An ordered alloy with aluminum at a site fraction x = 1/16 on the germanium sublattice of Ge [#227] (neutral Ge15Al supercell, space group F-43m, (111)[11-2] shear, all other stress components relaxed) was studied in PBEsol (remark: not checked against measurements; earlier instabilities weren't tested), where its ideal shear strength (first peak of the true stress) equals 4.61 GPa, its engineering shear strain at the peak stress equals 24.5 % and its change in the ideal shear strength from the pure host's equals -2.7 %.